DFT results

SnSiGe5C (Cm) was studied in r2SCAN, where its average Si nearest-neighbor distance equals 2.372 Å and its average Ge nearest-neighbor distance equals 2.201 Å.